amorphous phase of In-Ga-Zn-O with 1:1:4 cation stoichiometry, O atom (bonded to 1 In, 1 Ga and 2 Zn; 3.90 Å from the defect) at an O vacancy holding two H (charge 0; as two H on metals; the missing O was bonded to 2 Ga and 1 Zn; nearest metals Zn at 1.9 Å, Ga at 1.9 Å, Ga at 2.1 Å, Ga at 3.0 Å and Ga at 3.1 Å) by r2SCAN (remark: not checked against measurements; a learned potential made the glass; includes a lasting rearrangement of the glass; with the core hole its sign may differ) => initial-state O 1s binding-energy shift (relative to its element's mean in the defect-free film) 0.10 eV, initial-state O 1s binding-energy shift (relative to the same atom without the defect) 0.00 eV